## HF(ads) on N-precovered Ru(0001) with an N areal density of 5.9 × 10^14 cm⁻², 1.02 nm² cell
r2SCAN+rVV10//rev-vdW-DF2 results
remark: the same calculation in rev-vdW-DF2 missed its lab check on clean surfaces
adsorption energy (negative values indicate binding): -0.52 eV
ΔE_ads relative to the clean surface (positive = weaker adsorption): -0.20 eV

## Al/Ir-terminated IrAl(110) with adsorbed Al(CH3)3
RPBE//rev-vdW-DF2 results
remark: the same calculation in rev-vdW-DF2 missed its lab check; a bond is so stretched that an adsorbate may be little more than its pieces; some starts fell apart, so it may be short-lived
adsorption energy (negative values indicate binding): -0.77 eV
E_f [reference phases: Al(s), CH4(g), H2(g)]: 1.33 eV

## BF3 adsorbed on bare bixbyite Y2O3(111), coverage 0.52 per nm², intact
rev-vdW-DF2//r2SCAN+rVV10 results
remark: not checked against measurements
E_ads (negative for stable adsorption): -2.62 eV

## NH3 adsorbed on the Si-terminated TaSi2(10-12) surface
optB88-vdW//rev-vdW-DF2 results
remark: the same calculation in rev-vdW-DF2 missed its lab check
adsorption energy (negative values indicate binding): -0.87 eV

## Co(CO)3(NO) adsorbed on the Co (0001) facet
RPBE//rev-vdW-DF2 results
remark: the same calculation in rev-vdW-DF2 missed its lab check; a ligand is bound by another atom than usual; some starts fell apart, so it may be short-lived
adsorption energy (negative values indicate binding): -0.61 eV
formation energy referenced to solid Co and gas-phase CH4, H2O, NH3 and H2: 8.12 eV

## imidazole adsorbed on amorphous Si2N2O with 1.7 NH2, 3.4 OH and 3.4 NH per nm², coverage 0.85 per nm², intact
RPBE-D3//r2SCAN+rVV10 results
remark: not checked against measurements; one small patch, and a learned potential made the glass; the surface is metastable, as it has a lower form
E_ads (negative for stable adsorption): -0.72 eV

## SiH3N(C(CH3)(NCH3))(CH3) adsorbed on Si-terminated MnP-type RhSi(011) (axes b < a < c)
optB88-vdW//rev-vdW-DF2 results
remark: the same calculation in rev-vdW-DF2 missed its lab check; some starts fell apart, so it may be short-lived
adsorption energy (negative values indicate binding): -1.73 eV
formation energy relative to CH4(g), NH3(g), SiH4(g) and H2(g): 2.44 eV

## SiMe3(NHSiMe3) adsorbed on fluorinated monoclinic ZrO2(-111), with 18.0 F per nm², coverage 0.75 per nm², intact
rev-vdW-DF2//r2SCAN+rVV10 results
remark: not checked against measurements; the surface is metastable, as it has a lower form; a bond of the surface opens
E_ads (negative for stable adsorption): -0.75 eV